Simulation summary

Crystal; Symmetry; Case; Functional; Result
HfY₄N₅; No. 71; -; r²SCAN; formation enthalpy -1.96 eV per atom
Pt₂Sr₂Si; No. 15; -; r2SCAN+rVV10; "calculated density 8.68 g/cm^3; formation energy with respect to competing phases 46 meV per atom; cohesive energy 5.13 eV per atom; Fermi-level density of states 0.41 per eV per atom"
RuSn₃Cd₄Cu₈Te₈Se₈; No. 44; -; HSE06; computed energy gap 0.70 eV
ZnCo₂Si(110) surface; No. 225; -; r²SCAN; surface energy σ 1.81 J m-2
Ba2Zr7O16; R-3; -; r2SCAN+rVV10; mean atomic volume 13.1 Å^3/atom
Be₁₅Hg₁₇Te₃₂; No. 82; spin-paired calculation; HSEsol; formation enthalpy -0.36 eV per atom
Zn₂Cu₄Y; No. 139; -; r2SCAN+rVV10; "degree of elongation of the equilibrium particle shape 1; particle flatness (Wulff model) 1; surface area fraction of the dominant form on the equilibrium crystal shape 26 %; average surface energy γ_avg of the Wulff particle 1.686 J m-2; formation energy of a 5 nm nanoparticle -0.046 eV per atom; particle sphericity from the Wulff construction 0.98"
SnCdCuAgSe₄; No. 82; -; HSE06; "computed E_g^dir 0.72 eV; computed E_g (with SOC) 0.66 eV"